First-principles data

2H-niobium disulfide; r2SCAN+rVV10; nearest neighbours (Nb–S) 2.48 Å